## monoclinic zirconium tetraiodide [C2/c], V_I× defect (site 3 of 4), supercell size: 40 atoms
r2SCAN+D3(BJ) results
net magnetic moment of the simulation cell (spin only): 1 μB
largest local magnetic moment (spin contribution): 0.340 μB

## CsCrVCl6 [P312], neutral Li interstitial, 27-atom cell
r2SCAN+rVV10 results
net magnetic moment of the simulation cell (spin only): 19 μB
largest local magnetic moment (spin contribution): 3.195 μB

## Hf3Zr2SSe9 [P3m1], neutral Se vacancy (site 8 of 9), 45-atom cell
r2SCAN+D3(BJ) results
net magnetic moment of the simulation cell (spin only): 1.987 μB
largest local magnetic moment (spin contribution): 0.261 μB

## Ba2SeTe [R-3m], Sb substituting for Te, 1 in 7
PBEsol+D3 results
net magnetic moment of the simulation cell (spin only): 1 μB
largest local magnetic moment (spin contribution): 0.561 μB

## monoclinic ordered Sn1.5Si1.5N4 [C2], Al_Si defect (site 2 of 2), on 1 of 6 sublattice sites
BEEF-vdW results
net magnetic moment of the simulation cell (spin only): 0.999 μB
largest local magnetic moment (spin contribution): 0.117 μB

## monoclinic YTiSi2O7 [C2], H_O defect (site 2 of 4), x_H = 7.14%
HLE16 results
net magnetic moment of the simulation cell (spin only): 3 μB
largest local magnetic moment (spin contribution): 1.580 μB

## hexagonal strontium cobalt copper phosphide Sr2CoCuP2 [P-6m2], V_P× defect (next to 3 Cu), supercell size: 24 atoms
TM results
remark: doubtful
net magnetic moment of the simulation cell (spin only): 3.62 μB

## monoclinic FeSbSe [P21/c], Mn_Fe defect, on 1 of 12 sublattice sites
DFT (r2SCAN) results
remark: doubtful
net magnetic moment of the simulation cell (spin only): 1 μB
largest local magnetic moment (spin contribution): 3.266 μB

## trigonal scandium gallium aluminum nitride ScGaAl4N6 [P3m1], O_N defect (site 2 of 6), on 1 of 24 sublattice sites
DFT (r2SCAN) results
net magnetic moment of the simulation cell (spin only): 0.984 μB
largest local magnetic moment (spin contribution): 0.172 μB

## monoclinic CaBiS2Br [C2/m], As_S defect (4-fold site), on 1 of 12 sublattice sites
DFT (r2SCAN) results
net magnetic moment of the simulation cell (spin only): 1 μB
largest local magnetic moment (spin contribution): 0.537 μB

## rhombohedral nickel bismuth platinum oxide NiBi2PtO6 [R3], H_i× defect, supercell size: 30 atoms
DFT (r2SCAN) results
net magnetic moment of the simulation cell (spin only): 5 μB
largest local magnetic moment (spin contribution): 1.628 μB

## theta-alumina [C2/m], W_Al defect (4-fold site), on 1 of 12 sublattice sites
WC results
net magnetic moment of the simulation cell (spin only): 3 μB
largest local magnetic moment (spin contribution): 2.199 μB

## tetragonal Ba4SbSe2Br [I4/mmm], V_Ba× defect (next to 2 Br, 2 Sb and 2 Se), supercell size: 32 atoms
DFT (r2SCAN) results
remark: doubtful: the moment doesn't fit the electron count, so bands are partly filled on this k-mesh
net magnetic moment of the simulation cell (spin only): 1.005 μB
largest local magnetic moment (spin contribution): 0.205 μB

## monoclinic CaB2N3H13 [P21/c], C_N defect (site 3 of 3), on 1 of 12 sublattice sites
DFT (LDA) results
net magnetic moment of the simulation cell (spin only): 1 μB
largest local magnetic moment (spin contribution): 0.901 μB

## Y2Sc2GaN5 [R3m], C substituting for N (next to 3 Ga and 3 Y), 1 in 15
mTASK results
net magnetic moment of the simulation cell (spin only): 1 μB
largest local magnetic moment (spin contribution): 0.358 μB

## ilmenite-type ZnSiO3 [R-3], Ag substituting for Zn, 1 in 8
DFT (LDA) results
net magnetic moment of the simulation cell (spin only): 0.999 μB
largest local magnetic moment (spin contribution): 0.432 μB

## famatinite-type In0.25Ga0.75P [I-42m], P_Ga× defect (site 1 of 2), supercell size: 32 atoms
DFT (PBEsol) results
remark: doubtful
net magnetic moment of the simulation cell (spin only): 0.214 μB
largest local magnetic moment (spin contribution): 0.030 μB

## γ-lithium thiophosphate, V_Li× defect (site 2 of 2), supercell size: 32 atoms
DFT (PBEsol) results
net magnetic moment of the simulation cell (spin only): 0.909 μB
largest local magnetic moment (spin contribution): 0.097 μB

## rhombohedral barium nitride hydride [R3m], O_N defect, on 1 of 7 sublattice sites
BLYP results
remark: doubtful
net magnetic moment of the simulation cell (spin only): 0.001 μB
largest local magnetic moment (spin contribution): 0.000 μB

## monoclinic Al2Ge2O7 [P21/m], In_Ge defect (site 1 of 2), on 1 of 8 sublattice sites
mTASK results
net magnetic moment of the simulation cell (spin only): 1 μB
largest local magnetic moment (spin contribution): 0.445 μB

## vanadium oxytrifluoride, v_O× defect in a sheet, supercell size: 40 atoms
DFT (LDA) results
net magnetic moment of the simulation cell (spin only): 2 μB

## Zn8S3Se3Te2 [P3m1], neutral Zn vacancy (site 4 of 8), 48-atom cell
hybrid DFT (HSE06) results
remark: doubtful
net magnetic moment of the simulation cell (spin only): 0.000 μB

## rhombohedral sodium bismuth hafnium oxide NaBiHf2O6 [R3], N_O defect (2-fold site), on 1 of 18 sublattice sites
DFT (r2SCAN) results
net magnetic moment of the simulation cell (spin only): 1 μB
largest local magnetic moment (spin contribution): 0.474 μB

## Mg5Cd3S8 [P-4], Au substituting for Cd (site 1 of 2), 1 in 6
mBJ results
net magnetic moment of the simulation cell (spin only): 1 μB
largest local magnetic moment (spin contribution): 0.321 μB